Calculated properties

| Compound | Symmetry | Case | Theory | Remark | Result |
|---|---|---|---|---|---|
| HfSiO4 | I41/amd | Sc on Hf's site, in the growth that favours it most, with chemical potentials relative to the elements of -8.22 eV for Sc and -9.45 eV for Hf | r²SCAN with HSE06 band edges | not checked against measurements | energy of formation for net charge +1 with the electron chemical potential at the VBM 2.24 eV; energy of formation for net charge -1 with the electron chemical potential at the VBM 3.07 eV; defect formation energy E^f for a mid-gap Fermi level -0.55 eV |
| rhombohedral Bi2Te3 | R-3m | Ge on Bi's site, in the growth that favours it most, with chemical potentials relative to the elements of 0 eV for Ge and -0.41 eV for Bi | r²SCAN+rVV10 with HSE06 band edges | not checked against measurements | energy of formation for net charge -1 with the electron chemical potential at the VBM 0.68 eV; defect formation energy E^f for a mid-gap Fermi level 0.26 eV |